Crystal & Symmetry & Method & Magnetic anisotropy constant K [MJ/m³] & MCA energy [meV per magnetic atom] \\
\hline
Sr2FeGeN & P21/m & r2SCAN+SOC & 0.30 & 0.22 \\